{"compound": "amorphous SiO2 with 4.1 OH per nm²", "system": "H2O adsorbed on a full inhibitor layer of 2,2,6,6-tetramethyl-3,5-heptanedione (enol) (bound by Hthd + OH* → C11H19O2* + H2O; 1.4 per nm²), 1.45 nm² cell", "method": "r²SCAN+rVV10", "remark": "one patch of a glass that a learned potential made; the reference surface relaxed to a lower form; the slab has a lower form", "change in the cell's dipole moment on adsorption (positive if its positive end points outward) [e Å]": -0.07, "zero-point energy (ZPE) contribution to the adsorption energy [eV]": 0.08, "entropy of adsorption in the harmonic approximation at 250 °C and 1 bar [J/(mol K)]": -131}